## rhombohedral Zr$_2$NbMo$_3$ (space group R$\bar{3}$m)
PET-MAD-S 1.6 (machine-learned potential) results
formation energy from the elements: -0.1 eV atom⁻¹

## tetragonal Ba$_2$CdPb$_7$ (space group P$\bar{4}$m2)
GGA-PBEsol results
formation energy from the elements: -0.3 eV atom⁻¹

## rhombohedral ordered Cd$_{0.4}$Zn$_{0.6}$S$_{0.2}$Se$_{0.8}$ (space group R3m)
HSE06 hybrid DFT results
formation energy from the elements: -0.8 eV atom⁻¹

## rhombohedral LiOsCl$_6$ (space group R$\bar{3}$)
r2SCAN meta-GGA results
formation energy from the elements: -0.9 eV atom⁻¹